MnRh<sub>4</sub>Zn<sub>3</sub> (Pmmm)
functional: r2SCAN
energy gain of noncollinear order over the lowest collinear state: 0.0 meV per magnetic atom
energy lowering due to spin noncollinearity with the structure frozen: 0.0 meV per magnetic atom
stabilisation energy of non-coplanar magnetic order with respect to the lowest-energy planar or collinear order: 0.0 meV per magnetic atom
stabilisation energy of the lowest-energy order found (collinear or non-collinear) with respect to the candidate's own magnetic order: 0.0 meV per magnetic atom
net magnetic moment per magnetic atom with unconstrained spin directions: 4.02 μ_B
net magnetization μ₀M with unconstrained spin directions: 0.44 T

D019 Mn<sub>3</sub>Ga (P6<sub>3</sub>/mmc)
functional: r2SCAN
energy gain of noncollinear order over the lowest collinear state: 76.8 meV per magnetic atom
energy lowering due to spin noncollinearity with the structure frozen: 88.5 meV per magnetic atom
stabilisation energy of non-coplanar magnetic order with respect to the lowest-energy planar or collinear order: 0.0 meV per magnetic atom
stabilisation energy of the lowest-energy order found (collinear or non-collinear) with respect to the candidate's own magnetic order: 76.8 meV per magnetic atom
angle between the nearest non-collinear spins: 120 °
net magnetic moment per magnetic atom with unconstrained spin directions: 0.00 μ_B